Calculated properties

- Nb2TiMoN4 (P-3m1), 1 + 1 superlattice: PBEsol formation energy per atom -1.4 eV atom⁻¹
- MnFeNi (No. 107): MEAM (force field) (remark: not the ground state) volume per atom 12 A^3/atom
- TiNbCu2Al4 (P-4m2): PBE density of electronic states g(E) within roughly 0.4 eV on either side of the Fermi level 0.763 states/eV per atom
- Ni₂SeS (No. 160), periodic 1/1 multilayer: r²SCAN density of electronic states g(E) within roughly 0.4 eV on either side of the Fermi level 0.525 states/eV per atom
- AlInN₂ (No. 8): PBE lattice parameter along the a axis 12.23 Å, unit-cell edge length b 3.334 Å, cell length c 5.827 Å, volumetric mass density 5.362 g/cm3, ⟨dNN⟩ 1.974 Å, lattice angle β of the conventional cell 117.7 °
- MoSTe, isolated sheet, 180°-twisted bilayer, S-on-Te stacking: PBE+D3(BJ) bilayer binding energy 0.384 J/m2
- TaSnC₂ (No. 156), periodic 4/4 multilayer: WC (remark: doubtful: it includes the strain energy of another functional's geometry) formation energy per atom 0.4 eV atom⁻¹
- germanium monoselenide, isolated sheet, bilayer, 0° twist, Ge atop Se: HSE06@PBE (remark: doubtful) electron affinity 4.0 eV
- Ti4Ta2AlCrC4 (P-6m2), 1 + 1 superlattice: WC density of electronic states g(E) within roughly 0.4 eV on either side of the Fermi level 0.453 states/eV per atom, spin polarization around the Fermi energy 3.46 %, largest single-site spin moment (m_max) 2.576 Bohr magnetons
- Cd2ZnHgSe2Te2 (Pc), 2 + 2 superlattice: RPBE+D3 (remark: doubtful: the gap is so narrow that the bands may be inverted) conduction-band effective mass 0.03 m_e
- TiNbTa₂Si₈ (No. 21), periodic 1/1 multilayer: r²SCAN formation energy per atom -0.5 eV atom⁻¹
- InGaSeTe, isolated sheet, bilayer, 0° twist, Te atop In: HSEsol (remark: doubtful) electron affinity 4.5 eV